We ran DFT (r2SCAN) on Lu-substituted InGaZnO$_{4}$ (R3m, 25% of the Zn sublattice, 3.1×10²¹ cm⁻³) (crystalline, Ga and Zn in distinct layers, ordered neutral dopants, lattice constants fixed at pristine r2SCAN values, SOC neglected) (remark: the same calculation in HSE06 missed its lab check) and found that its computed change in the band gap (undoped host with as many electrons in jellium) is -0.003 eV, its rise of the absorption edge (undoped host with as many electrons in jellium) is 1.999 eV, its optical effective mass (undoped host with as many electrons in jellium) is 0.656 m_e and its unscreened plasma energy (undoped host with as many electrons in jellium) is 2.54 eV.
We ran HSE06 on r2SCAN geometries on InGaZnO4 (R3m) with Sn on 25% of the In sites (3.1×10²¹ cm⁻³) (crystal with Ga and Zn in separate layers, periodic array of neutral dopants, at the undoped r2SCAN lattice, no spin-orbit coupling) (remark: this method missed its lab check) and found that its computed change in the band gap (undoped host with as many electrons in jellium) is -0.244 eV, its rise of the absorption edge (undoped host with as many electrons in jellium) is 1.878 eV, its optical effective mass (undoped host with as many electrons in jellium) is 0.610 m_e and its unscreened plasma energy (undoped host with as many electrons in jellium) is 2.63 eV.
When Sb-substituted SiGe (F-43m, 3.12% Sb occupancy on the Si site, 7.3×10²⁰ cm⁻³) (ordered alloy, periodically repeated neutral dopants, lattice constants fixed at the undoped r2SCAN values, no SOC) is calculated with TASK on r2SCAN geometries (remark: the same calculation in HSE06 missed its lab check), the computed change in the band gap (undoped host with as many electrons in jellium) is -0.025 eV, the optical effective mass (undoped host with as many electrons in jellium) is 0.352 m_e and the unscreened plasma energy (undoped host with as many electrons in jellium) is 1.69 eV.
We ran TASK on r2SCAN geometries on InP (F-43m) with C on 1.56% of the P sites (3.1×10²⁰ cm⁻³) (periodic array of neutral dopants, at the undoped r2SCAN+rVV10 lattice, no spin-orbit coupling) (remark: the same calculation in HSE06 missed its lab check) and found that its computed change in the band gap (undoped host with as many holes in jellium) is 0.007 eV, its rise of the absorption edge (undoped host with as many holes in jellium) is 0.220 eV, its optical effective mass (undoped host with as many holes in jellium) is 0.488 m_e and its unscreened plasma energy (undoped host with as many holes in jellium) is 0.931 eV.
We ran LAK on r2SCAN geometries on P6_3mc ZnO with a substitutional In_Zn concentration of 8.8×10²⁰ cm⁻³ (2.08% of Zn sites) (without spin-orbit coupling, periodic arrangement of neutral dopant atoms, undoped bulk r2SCAN cell dimensions) (remark: the same calculation in HSE06 missed its lab check) and found that its computed change in the band gap (undoped host with as many electrons in jellium) is -0.006 eV, its rise of the absorption edge (undoped host with as many electrons in jellium) is 1.136 eV, its optical effective mass (undoped host with as many electrons in jellium) is 0.438 m_e and its unscreened plasma energy (undoped host with as many electrons in jellium) is 1.67 eV.
We ran TASK on r2SCAN geometries on Sb-substituted SiGe (F-43m, 0.926% Sb occupancy on the Si site, 2.2×10²⁰ cm⁻³) (ordered alloy, periodically repeated neutral dopants, lattice constants fixed at the undoped r2SCAN values, no SOC) (remark: the same calculation in HSE06 missed its lab check) and found that its computed change in the band gap (undoped host with as many electrons in jellium) is -0.008 eV, its optical effective mass (undoped host with as many electrons in jellium) is 0.306 m_e and its unscreened plasma energy (undoped host with as many electrons in jellium) is 0.989 eV.
When Si$_{3}$Ge (P-4m2) with a substitutional Al concentration of 3.8×10²⁰/cm³ (1.04% of Si lattice sites) (ordered alloy, periodic array of neutral dopants, site beside 2 Si and 2 Ge, at the undoped r2SCAN lattice, site symmetry mm2, no spin-orbit coupling) is calculated with TASK on r2SCAN geometries (remark: the same calculation in HSE06 missed its lab check; another form is close in energy, and other methods may prefer it), the computed change in the band gap (undoped host with as many holes in jellium) is 0.008 eV, the optical effective mass (undoped host with as many holes in jellium) is 0.295 m_e and the unscreened plasma energy (undoped host with as many holes in jellium) is 1.33 eV.
We ran r2SCAN on r2SCAN+rVV10 geometries on Ta-doped 2H-WS$_{2}$ (P63/mmc, 12.5% of W sites substituted, 2.3×10²¹ cm⁻³) (layered bulk, periodic dopants (q = 0), undoped r2SCAN+rVV10 cell, w/o SOC) (remark: the same calculation in HSE06 missed its lab check) and found that its computed change in the band gap (undoped host with as many holes in jellium) is 0.021 eV, its optical effective mass (undoped host with as many holes in jellium) is 0.862 m_e and its unscreened plasma energy (undoped host with as many holes in jellium) is 1.92 eV.